Calculated properties

gas-phase reaction MoCl5 → MoCl4 + Cl; r2SCAN-D4//PBE0-D3(BJ); bond dissociation enthalpy at 298 K: 204.3 kJ/mol
the gas-phase reaction AlH2F → AlHF + H; ωB97M(2)//PBE0-D3(BJ) (remark: not checked against measurements); bond dissociation enthalpy at 298 K: 354.5 kJ/mol
the gas-phase reaction ReCp(CO)2(CNMe) → ReCp(CO)2 + CNMe, CNMe: methyl isocyanide; ωB97M-V//PBE0-D3(BJ) (remark: not checked against measurements); bond dissociation enthalpy at 298 K: 272.7 kJ/mol; Gibbs energy of reaction at 298 K and 1 bar: 231 kJ/mol; Gibbs energy of reaction at 500 K and 1 bar: 200 kJ/mol; Gibbs energy of reaction at 700 K and 1 bar: 168 kJ/mol
gas-phase reaction SnMe3(OMe) → SnMe3 + OMe; ωB97M(2)//PBE0-D3(BJ) (remark: not checked against measurements); bond dissociation enthalpy at 298 K: 347.0 kJ/mol
gas-phase reaction MnCp(CO)2(NCMe) → MnCp(CO)2 + MeCN, NCMe: acetonitrile; ωB97M(2)//PBE0-D3(BJ) (remark: this method missed its lab check; far from the other functionals; a ground state's spin is unsure); bond dissociation enthalpy at 298 K: 206.0 kJ/mol
gas-phase reaction In(Me-amd) → In + Me-amd, Me-amd: N,N'-dimethylacetamidinato; ωB97M-V//PBE0-D3(BJ) (remark: not checked against measurements; spin-orbit coupling is treated only roughly); bond dissociation enthalpy at 298 K: 310.9 kJ/mol; Gibbs energy of reaction at 298 K and 1 bar: 275 kJ/mol; Gibbs energy of reaction at 500 K and 1 bar: 249 kJ/mol; Gibbs energy of reaction at 700 K and 1 bar: 223 kJ/mol
gas-phase reaction Sr(iPrCp)2 → Sr(iPrCp) + iPrCp; r2SCAN-D4//PBE0-D3(BJ) (remark: not checked against measurements); bond dissociation enthalpy at 298 K: 355.0 kJ/mol
gas-phase reaction Zn(OAc)2 → Zn(OAc) + OAc; ωB97M-V//PBE0-D3(BJ) (remark: not checked against measurements); bond dissociation enthalpy at 298 K: 440.1 kJ/mol; Gibbs energy of reaction at 298 K and 1 bar: 384 kJ/mol; Gibbs energy of reaction at 500 K and 1 bar: 343 kJ/mol; Gibbs energy of reaction at 700 K and 1 bar: 303 kJ/mol
gas-phase reaction PH2(hmds) → PH2 + hmds, hmds: bis(trimethylsilyl)amido; ωB97M-V//PBE0-D3(BJ) (remark: not checked against measurements); bond dissociation enthalpy at 298 K: 340.0 kJ/mol; Gibbs energy of reaction at 298 K and 1 bar: 283 kJ/mol; Gibbs energy of reaction at 500 K and 1 bar: 244 kJ/mol; Gibbs energy of reaction at 700 K and 1 bar: 207 kJ/mol
gas-phase reaction SeClBr → SeCl + Br; PBE0-D3(BJ); bond dissociation enthalpy at 298 K: 204.6 kJ/mol; reaction entropy at 298 K and 1 bar: 109 J/(mol K)
gas-phase reaction HfF → Hf + F; PBE0-D3(BJ) (remark: not checked against measurements; spin-orbit coupling is treated only roughly); bond dissociation enthalpy at 298 K: 636.1 kJ/mol; reaction entropy at 298 K and 1 bar: 101 J/(mol K)
gas-phase reaction CoCp(C2Me2)(CO) → CoCp(CO) + butyne, C2Me2: 2-butyne, butyne: 2-butyne; PBE0-D3(BJ) (remark: this method missed its lab check); bond dissociation enthalpy at 298 K: 79.6 kJ/mol; reaction entropy at 298 K and 1 bar: 188 J/(mol K)
gas-phase reaction ZnEt2(CO) → ZnEt2 + CO; CCSD(T)//PBE0-D3(BJ) (remark: not checked against measurements; a ligand is only loosely held); bond dissociation enthalpy at 298 K: 6.1 kJ/mol
gas-phase reaction Pt(PF3)2 → Pt(PF3) + PF3; r2SCAN-D4//PBE0-D3(BJ) (remark: not checked against measurements); bond dissociation enthalpy at 298 K: 190.3 kJ/mol
gas-phase reaction Hf(NMe2)3(NiPr2) → Hf(NMe2)3 + NiPr2; ωB97M-V//PBE0-D3(BJ) (remark: not checked against measurements); bond dissociation enthalpy at 298 K: 399.7 kJ/mol; Gibbs energy of reaction at 298 K and 1 bar: 338 kJ/mol; Gibbs energy of reaction at 500 K and 1 bar: 295 kJ/mol; Gibbs energy of reaction at 700 K and 1 bar: 253 kJ/mol
gas-phase reaction NbBr5 → NbBr4 + Br; PBE0-D3(BJ) (remark: not checked against measurements); bond dissociation enthalpy at 298 K: 210.6 kJ/mol; reaction entropy at 298 K and 1 bar: 145 J/(mol K)
gas-phase reaction GaH2(NH2) → GaH2 + NH2; ωB97M(2)//PBE0-D3(BJ) (remark: not checked against measurements); bond dissociation enthalpy at 298 K: 400.1 kJ/mol
the gas-phase reaction PtMe2(cod) → PtMe2 + cod, cod: 1,5-cyclooctadiene; ωB97M-V//PBE0-D3(BJ) (remark: not checked against measurements); bond dissociation enthalpy at 298 K: 234.0 kJ/mol; Gibbs energy of reaction at 298 K and 1 bar: 172 kJ/mol; Gibbs energy of reaction at 500 K and 1 bar: 130 kJ/mol; Gibbs energy of reaction at 700 K and 1 bar: 90 kJ/mol
the gas-phase reaction GeCl3(OSiH3) → GeCl3 + OSiH3; CCSD(T)//PBE0-D3(BJ) (remark: not checked against measurements); bond dissociation enthalpy at 298 K: 437.0 kJ/mol
gas-phase reaction InMe2(StBu) → InMe2 + StBu; PBE0-D3(BJ) (remark: not checked against measurements); bond dissociation enthalpy at 298 K: 305.0 kJ/mol; reaction entropy at 298 K and 1 bar: 179 J/(mol K)
the gas-phase reaction HfCl3(hmds) → HfCl3 + hmds, hmds: bis(trimethylsilyl)amido; ωB97M(2)//PBE0-D3(BJ) (remark: not checked against measurements); bond dissociation enthalpy at 298 K: 489.7 kJ/mol
gas-phase reaction AlMe2(O2CH) → AlMe2 + O2CH; PBE0-D3(BJ) (remark: not checked against measurements); bond dissociation enthalpy at 298 K: 552.7 kJ/mol; reaction entropy at 298 K and 1 bar: 189 J/(mol K)
gas-phase reaction SiBr4 → SiBr3 + Br; r2SCAN-D4//PBE0-D3(BJ); bond dissociation enthalpy at 298 K: 351.8 kJ/mol
the gas-phase reaction Sc(OH)3 → Sc(OH)2 + OH; ωB97M-V//PBE0-D3(BJ) (remark: not checked against measurements); bond dissociation enthalpy at 298 K: 527.0 kJ/mol; Gibbs energy of reaction at 298 K and 1 bar: 486 kJ/mol; Gibbs energy of reaction at 500 K and 1 bar: 457 kJ/mol; Gibbs energy of reaction at 700 K and 1 bar: 430 kJ/mol